{"formula": "potassium orthostannate", "sg": "P-1", "case": "hole self-trapping", "xc": "DFT-r2SCAN", "E_trap [eV]": 0.78, "level energy relative to the VBM (E − E_VBM) [eV]": 1.96, "lattice distortion energy [eV]": 1.18}
{"formula": "antiperovskite BiCa3N", "case": "hole self-trapping", "xc": "DFT-r2SCAN", "remark": "no self-trapped carrier was found", "E_trap [eV]": 0.00}
{"formula": "Al2MoO6", "sg": "P4_2/mnm", "case": "self-localized electron", "xc": "DFT-r2SCAN", "E_trap [eV]": 0.27, "depth of the level below the bottom of the conduction band [eV]": 1.01, "lattice distortion energy [eV]": 0.74, "hopping energy barrier E_hop [eV]": 0.21}
{"formula": "Os2Si3", "sg": "Pbcn", "case": "self-trapped electron", "xc": "DFT-r2SCAN", "remark": "no self-trapped carrier was found", "E_trap [eV]": 0.00}
{"formula": "Ag2S2SeSn", "sg": "Cmc2_1", "case": "hole self-trapping", "xc": "r²SCAN+rVV10", "remark": "no self-trapped carrier was found", "E_trap [eV]": 0.00}
{"formula": "chalcopyrite copper indium telluride", "case": "self-localized electron", "xc": "r²SCAN+rVV10", "remark": "no self-trapped carrier was found", "E_trap [eV]": 0.00}
{"formula": "Ba4NaO12Sb3", "sg": "Im-3m", "case": "hole self-trapping", "xc": "DFT-r2SCAN", "E_trap [eV]": 0.47, "level energy relative to the VBM (E − E_VBM) [eV]": 1.53, "lattice distortion energy [eV]": 1.06, "hopping energy barrier E_hop [eV]": 0.15}
{"formula": "KZn4P3", "sg": "R-3m", "case": "self-trapped hole", "xc": "DFT-r2SCAN", "remark": "no self-trapped carrier was found", "E_trap [eV]": 0.00}